Task: estimate the rev-vdW-DF2 result for dissociation of adsorbed Al(CH2CHCH2)I2 into Al(CH2CHCH2)I* and I* on Al-terminated Ni2Al3(10-11).
Answer: Al-I distance in the transition state (breaking bond) 3.17 Å, magnitude of the transition state's imaginary frequency (rigid slab) 89 cm-1, net Bader charge on the adsorbate in the transition state -1.52 e and zero-point correction to the forward barrier 0.02 eV